Formula, Symmetry, System, Functional, Remark, Change in the rigid work of separation per Si atom (from the pure crystal's) [eV], "Peak traction (in rigid separation, estimated at r2SCAN's peak opening) [GPa]", "Relative change in the peak traction (from the pure crystal's, estimated at r2SCAN's peak opening) [%]"
Ir, #225, "(111) cleavage through a layer of substitutional Si on Ir sites, 1 Si per 4 primitive in-plane unit cells (planar density 3.91 × 10¹⁴ cm⁻²), electrically neutral cell, fracture plane between layers initially 2.22 Å apart", PBEsol on rescaled r2SCAN geometries, not checked against measurements, -0.53, 41.0, -8.3